First-principles data

crystal & space group & system & theory & result \\
\hline
ZnGa$_{2}$Te$_{2}$S$_{2}$ & P1, triclinic & electrons & HSE06 + SOC & maximum power factor per unit relaxation time (PF/τ) for Seebeck magnitudes ≥ 100 μV/K at 300 K 6.9 ×10¹⁰ W/(m K² s); maximum power factor per unit relaxation time (PF/τ) for Seebeck magnitudes ≥ 100 μV/K at 600 K 32 ×10¹⁰ W/(m K² s) \\
HfSe$_{3}$ & P2$_{1}$/m, monoclinic & holes & HSE06 + SOC & maximum power factor divided by relaxation time at 300 K 6.1 ×10¹⁰ W/(m K² s); maximum power factor divided by relaxation time at 600 K 15 ×10¹⁰ W/(m K² s); maximum power factor divided by relaxation time at 900 K 27 ×10¹⁰ W/(m K² s) \\